Computed values

orthorhombic ZrC2N4 in Pbca by r2SCAN+rVV10 => net magnetic moment 0.00 μB/atom
rhombohedral NbScMg2O6 in R3 by G0W0 with the Bethe-Salpeter equation (from r2SCAN) => energy of the lowest direct exciton by G0W0 and the Bethe-Salpeter equation 5.00 eV, computed binding energy of the exciton that the optical gap counts 1.21 eV
(211) cubic MoFe3O6 surface in Ia-3 by r²SCAN => surface energy 1.01 J/m2
tetragonal Ti2Ge2O5 in P-4m2 by r2SCAN+U => volume 13.1 Å³/atom
triclinic NbSrO2 in P-1 by r²SCAN => net magnetic moment 0.02 μB/atom
trigonal Tl5Si2 in P-3m1 by r²SCAN => volume 28.3 Å³/atom
rhombohedral BaSiF6 (barium hexafluorosilicate) in R-3m by r2SCAN+rVV10 => computed band gap 8.83 eV
trigonal AlHfMg in P3 by r²SCAN => volume 19.7 Å³/atom
hexagonal Fe3Cr3BP2 in P-62m by r²SCAN => largest atomic moment 2.33 μB, magnetisation 0.00 T, size of the spin polarisation at Fermi level 0.00 %, lead of parallel spins over the best other order -80 meV per magnetic atom
Ni7B in P63/mmc by r²SCAN => computed band gap 0.00 eV
orthorhombic HfAuBiTe4 in Pmn21 by r2SCAN+rVV10 => formation energy -0.46 eV/atom
cubic Mn4Ti3Sb in Im-3m by r²SCAN => volume 15.1 Å³/atom
monoclinic Ir2CuO5 in P2/m by r²SCAN => net magnetic moment 0.00 μB/atom
CaAlGe3 in P-3m1 by r²SCAN => formation energy -0.39 eV/atom
monoclinic Bi3Cr2 in P21/c by r2SCAN+rVV10 => density 9.28 g/cm³, energy above competing phases 63 meV/atom, cohesive energy 2.96 eV/atom, states at Fermi level 0.22 per eV per atom
tetragonal AlNiCu2Se4 in I-4 by r²SCAN => volume 20.9 Å³/atom
monoclinic MnSc4 in C2/m by r²SCAN => volume 22.7 Å³/atom
MgPd2 in Pnma by r²SCAN => formation energy -0.59 eV/atom
monoclinic Sc2PdO4 in P21/c by r²SCAN => formation energy -2.86 eV/atom
monoclinic CuLa3O5 in C2/m by r²SCAN => density 5.75 g/cm³, energy above competing phases 41 meV/atom, cohesive energy 6.45 eV/atom
monoclinic LaGeP2 in P21 by r2SCAN+rVV10 => formation energy -0.91 eV/atom
monoclinic Bi2O5 in C2/c, no spin by r2SCAN+rVV10 => density 8.90 g/cm³, cohesive energy 3.57 eV/atom, states at Fermi level 0.036 per eV per atom
tetragonal Ag2Cr5V3 in P4/nmm by r²SCAN => computed band gap 0.00 eV
PdHgSn in F-43m by r²SCAN => formation energy -0.22 eV/atom